Computed values

According to r2SCAN+rVV10, a neutral O atom on Sb's site in clean GaSb(110) (1.58 nm² cell) (remark: includes a rearrangement of the surface) has an avg. O-host bond length (top atomic layer) of 1.97 Å.